Calculated properties

At the HSE06 on r2SCAN geometries level, an In atom (neighbours O at 2.02, 2.11, 2.19 and 2.22 Å; H at 1.86 Å; nearest metal Zn at 2.85 Å; 1.86 Å from the defect) at an O vacancy holding one H (charge 0; as H on metal; the missing O was bonded to 1 In, 1 Ga and 1 Zn; nearest metals Ga at 2.1 Å, Zn at 2.2 Å, In at 2.2 Å, Zn at 3.3 Å and Zn at 3.5 Å) in non-crystalline In–Ga–Zn oxide with [In]:[Ga]:[Zn] = 1:3:6 (remark: a learned potential made the glass; it may ionize in a larger cell; this form is never the stable one in HSE06) shows a spin-up minus spin-down s-electron count in the atomic PAW sphere of 0.007 electrons, a l = 1 projected spin population in the atom's PAW augmentation sphere of 0.006 electrons and an on-site d spin population (PAW sphere) of 0.002 electrons.
According to r²SCAN, an In atom (neighbours O at 2.14, 2.17, 2.18 and 2.18 Å; H at 2.38 Å; nearest metal Zn at 2.75 Å; 2.02 Å from the defect) with the most spin in its sphere at an O vacancy holding one H (charge 0; as H on metal; the missing O was bonded to 3 In and 1 Zn; nearest metals Zn at 1.9 Å, In at 2.0 Å, In at 2.3 Å, In at 2.6 Å and Zn at 3.7 Å) in non-crystalline In–Ga–Zn oxide with [In]:[Ga]:[Zn] = 1:1:2 (remark: a learned potential made the glass; it may ionize in a larger cell; this form is never the stable one in HSE06) has a spin-up minus spin-down s-electron count in the atomic PAW sphere of 0.146 electrons, a l = 1 projected spin population in the atom's PAW augmentation sphere of 0.053 electrons and an on-site d spin population (PAW sphere) of 0.003 electrons.
At the LAK on r2SCAN geometries level, a Ga atom (neighbours O at 1.87, 1.89 and 1.94 Å; nearest metal Ga at 3.00 Å; 1.69 Å from the defect) with the most spin in its sphere at an O vacancy with one H 2.1 Å away (charge 0; as H on metal; the missing O was bonded to 3 Ga; the metals nearest to the vacant site are Ga at 1.7 Å, Ga at 2.2 Å, Ga at 2.4 Å, Ga at 3.2 Å and Ga at 3.4 Å) in amorphous In-Ga-O with In:Ga = 1:5 (remark: a learned potential made the glass; this form is never the stable one in HSE06) shows a spin-up minus spin-down s-electron count in the atomic PAW sphere of 0.201 electrons, a l = 1 projected spin population in the atom's PAW augmentation sphere of 0.127 electrons and an on-site d spin population (PAW sphere) of -0.001 electrons.
According to LAK on r2SCAN geometries, an O atom (neighbours Ga at 1.88 Å (which has 5 O), Ga at 1.89 Å (3 O), Zn at 2.01 Å (4 O); 2.89 Å from the defect) at an O vacancy (charge +1; the missing O was bonded to 3 Ga; nearest metals Ga at 1.9 Å, Ga at 2.1 Å, Ga at 2.9 Å, Ga at 3.0 Å and Zn at 3.5 Å) in amorphous Ga-Zn oxide (Ga:Zn = 5:1) (remark: a learned potential made the glass; this form is never the stable one in HSE06) has a spin-up minus spin-down s-electron count in the atomic PAW sphere of 0.006 electrons and a l = 1 projected spin population in the atom's PAW augmentation sphere of 0.060 electrons.
According to r²SCAN, a Ga atom (neighbours O at 1.80, 1.93 and 1.97 Å; nearest metal Ga at 2.90 Å; 1.71 Å from the defect) with the most spin in its sphere at an O vacancy with one H 2.4 Å away (charge 0; as H on metal; the missing O was bonded to 2 In and 1 Ga; the metals nearest to the vacant site are Ga at 1.7 Å, In at 2.0 Å, In at 2.6 Å, In at 3.1 Å and Ga at 3.5 Å) in amorphous In-Ga-O with In:Ga = 1:2 (remark: a learned potential made the glass; this form is never the stable one in HSE06) has a spin-up minus spin-down s-electron count in the atomic PAW sphere of 0.167 electrons, a l = 1 projected spin population in the atom's PAW augmentation sphere of 0.126 electrons and an on-site d spin population (PAW sphere) of 0.001 electrons.
According to HSE06 on r2SCAN geometries, an O atom (neighbours Ga at 1.88 Å (which has 5 O), In at 2.14 Å (6 O), In at 2.33 Å (6 O), In at 2.44 Å (4 O); 3.51 Å from the defect) at an O vacancy with one H 2.4 Å away (charge 0; as H on metal; the missing O was bonded to 1 In and 2 Ga; the metals nearest to the vacant site are In at 1.8 Å, In at 2.4 Å, Ga at 2.6 Å, Zn at 3.0 Å and Ga at 3.5 Å) in non-crystalline In–Ga–Zn oxide with [In]:[Ga]:[Zn] = 2:1:1 (remark: a learned potential made the glass; this form is never the stable one in HSE06) has a spin-up minus spin-down s-electron count in the atomic PAW sphere of 0.004 electrons and a l = 1 projected spin population in the atom's PAW augmentation sphere of 0.030 electrons.
According to r²SCAN, a Ga atom (neighbours O at 1.85, 1.86, 1.86 and 1.86 Å; nearest metal In at 2.97 Å; 3.5 Å from the defect) at an O vacancy holding one H (charge 0; as H on metal; the missing O was bonded to 1 In, 1 Ga and 1 Zn; nearest metals In at 2.1 Å, Zn at 2.1 Å, Ga at 3.0 Å, Ga at 3.5 Å and Zn at 3.7 Å) in amorphous InGaZnO4 of low density (4.75 g/cm³) (remark: a learned potential made the glass; this form is never the stable one in HSE06) has a spin-up minus spin-down s-electron count in the atomic PAW sphere of 0.003 electrons, a l = 1 projected spin population in the atom's PAW augmentation sphere of -0.001 electrons and an on-site d spin population (PAW sphere) of 0.002 electrons.
At the HSE06 on r2SCAN geometries level, an In atom (neighbours O at 2.07, 2.15, 2.22 and 2.23 Å; nearest metal Zn at 3.12 Å; 2.8 Å from the defect) with the most spin in its sphere at an O vacancy holding one H (charge 0; as H on metal; the missing O was bonded to 3 In; nearest metals In at 2.0 Å, In at 2.3 Å, Zn at 2.8 Å, In at 2.8 Å and Zn at 3.2 Å) in amorphous In-Zn-O with In:Zn = 1:1 (remark: a learned potential made the glass; it may ionize in a larger cell; this form is never the stable one in HSE06) shows a spin-up minus spin-down s-electron count in the atomic PAW sphere of 0.113 electrons, a l = 1 projected spin population in the atom's PAW augmentation sphere of 0.057 electrons and an on-site d spin population (PAW sphere) of 0.014 electrons.
At the r²SCAN level, a Ga atom (neighbours O at 1.79, 1.84 and 1.89 Å; nearest metal Zn at 2.78 Å; 1.64 Å from the defect) with the most spin in its sphere at an O vacancy holding one H (charge 0; as H on metal; the missing O was bonded to 1 In, 1 Ga and 2 Zn; nearest metals Ga at 1.6 Å, In at 2.0 Å, Zn at 2.6 Å, Zn at 2.7 Å and Zn at 2.7 Å) in amorphous In-Ga-Zn oxide (In:Ga:Zn = 5:1:6) (remark: a learned potential made the glass; it may ionize in a larger cell; this form is never the stable one in HSE06) shows a spin-up minus spin-down s-electron count in the atomic PAW sphere of 0.059 electrons, a l = 1 projected spin population in the atom's PAW augmentation sphere of 0.080 electrons and an on-site d spin population (PAW sphere) of 0.009 electrons.
At the HSE06 on r2SCAN geometries level, a Ga atom (neighbours O at 1.81, 1.82, 1.89 and 1.90 Å; nearest metal In at 2.85 Å; 6.15 Å from the defect) at an O vacancy holding one H (charge 0; as H on metal; the missing O was bonded to 3 Ga; nearest metals Ga at 1.8 Å, Ga at 2.1 Å, Ga at 2.3 Å, Zn at 2.8 Å and Ga at 3.1 Å) in non-crystalline In–Ga–Zn oxide with [In]:[Ga]:[Zn] = 1:4:1 (remark: a learned potential made the glass; this form is never the stable one in HSE06) shows a spin-up minus spin-down s-electron count in the atomic PAW sphere of 0.008 electrons, a l = 1 projected spin population in the atom's PAW augmentation sphere of 0.006 electrons and an on-site d spin population (PAW sphere) of 0.000 electrons.
At the HSE06 on r2SCAN geometries level, an In atom (neighbours O at 2.11, 2.14, 2.19, 2.24, 2.27 and 2.40 Å; nearest metal Ga at 2.93 Å; 4.45 Å from the defect) at an O vacancy holding one H (charge 0; as H on metal; the missing O was bonded to 1 In and 2 Ga; nearest metals In at 2.1 Å, Ga at 2.1 Å, Ga at 2.2 Å, Ga at 3.1 Å and In at 3.4 Å) in amorphous In-Ga-O with In:Ga = 1:1 (remark: a learned potential made the glass; this form is never the stable one in HSE06) shows a spin-up minus spin-down s-electron count in the atomic PAW sphere of 0.002 electrons, a l = 1 projected spin population in the atom's PAW augmentation sphere of 0.001 electrons and an on-site d spin population (PAW sphere) of 0.000 electrons.
According to LAK on r2SCAN geometries, an In atom (neighbours O at 2.08, 2.09, 2.10 and 2.18 Å; nearest metal Ga at 2.96 Å; 1.67 Å from the defect) with the most spin in its sphere at an O vacancy with one H 4.0 Å away (charge 0; as H on metal; the missing O was bonded to 2 In and 2 Ga; the metals nearest to the vacant site are In at 1.7 Å, Zn at 1.8 Å, Ga at 2.2 Å, Ga at 3.2 Å and Ga at 3.6 Å) in non-crystalline In–Ga–Zn oxide with [In]:[Ga]:[Zn] = 2:3:1 (remark: a learned potential made the glass; it may ionize in a larger cell; this form is never the stable one in HSE06) has a spin-up minus spin-down s-electron count in the atomic PAW sphere of 0.056 electrons, a l = 1 projected spin population in the atom's PAW augmentation sphere of 0.065 electrons and an on-site d spin population (PAW sphere) of 0.017 electrons.
According to HSE06 on r2SCAN geometries, a Zn atom (neighbours O at 1.90, 1.93 and 2.01 Å; nearest metal Ga at 3.18 Å; 2.15 Å from the defect) at an O vacancy holding one H (charge 0; as H on metal; the missing O was bonded to 1 In, 1 Ga and 1 Zn; nearest metals Ga at 1.8 Å, Zn at 2.2 Å, In at 2.5 Å, Zn at 3.2 Å and Ga at 3.2 Å) in non-crystalline In–Ga–Zn oxide with [In]:[Ga]:[Zn] = 1:2:1 (remark: a learned potential made the glass; this form is never the stable one in HSE06) has a spin-up minus spin-down s-electron count in the atomic PAW sphere of 0.009 electrons, a l = 1 projected spin population in the atom's PAW augmentation sphere of 0.014 electrons and an on-site d spin population (PAW sphere) of 0.007 electrons.
At the HSE06 on r2SCAN geometries level, a Zn atom (neighbours O at 2.01, 2.02 and 2.26 Å; H at 1.66 Å; nearest metal Ga at 2.85 Å; 1.66 Å from the defect) at an O vacancy holding one H (charge 0; as H on metal; the missing O was bonded to 2 Ga and 2 Zn; nearest metals Zn at 1.9 Å, Ga at 2.0 Å, Zn at 2.4 Å, Ga at 2.4 Å and Zn at 3.4 Å) in amorphous Ga-Zn-O with Ga:Zn = 2:1 (remark: a learned potential made the glass; it may ionize in a larger cell; this form is never the stable one in HSE06) shows a spin-up minus spin-down s-electron count in the atomic PAW sphere of 0.008 electrons, a l = 1 projected spin population in the atom's PAW augmentation sphere of 0.020 electrons and an on-site d spin population (PAW sphere) of 0.014 electrons.
At the LAK on r2SCAN geometries level, an O atom (neighbours Ga at 1.86 Å (which has 4 O), Zn at 2.08 Å (4 O), In at 2.22 Å (4 O), In at 2.31 Å (6 O); 4.06 Å from the defect) at an O vacancy holding one H (charge 0; as H on metal; the missing O was bonded to 1 In and 3 Zn; nearest metals Zn at 1.8 Å, Zn at 2.3 Å, Zn at 2.3 Å, In at 3.1 Å and Zn at 3.6 Å) in non-crystalline In–Ga–Zn oxide with [In]:[Ga]:[Zn] = 2:1:2 (remark: a learned potential made the glass; this form is never the stable one in HSE06) shows a spin-up minus spin-down s-electron count in the atomic PAW sphere of 0.005 electrons and a l = 1 projected spin population in the atom's PAW augmentation sphere of 0.054 electrons.
According to HSE06 on r2SCAN geometries, a Ga atom (neighbours O at 1.79, 1.82 and 1.89 Å; nearest metal Zn at 3.14 Å; 2.32 Å from the defect) with the most spin in its sphere at an O vacancy holding one H (charge 0; as H on metal; the missing O was bonded to 1 Ga and 2 Zn; nearest metals Zn at 1.6 Å, Zn at 2.0 Å, Ga at 2.3 Å, In at 3.1 Å and Ga at 3.4 Å) in amorphous In-Ga-Zn oxide (In:Ga:Zn = 5:1:3) (remark: a learned potential made the glass; it may ionize in a larger cell; this form is never the stable one in HSE06) has a spin-up minus spin-down s-electron count in the atomic PAW sphere of 0.067 electrons, a l = 1 projected spin population in the atom's PAW augmentation sphere of 0.077 electrons and an on-site d spin population (PAW sphere) of 0.014 electrons.